First-principles data

BaSrTa2O6 (#123)
functional: r2SCAN
formation energy: -3.16 eV per atom

C5H8NO3PS (#14)
functional: rVV10
formation energy: -0.59 eV per atom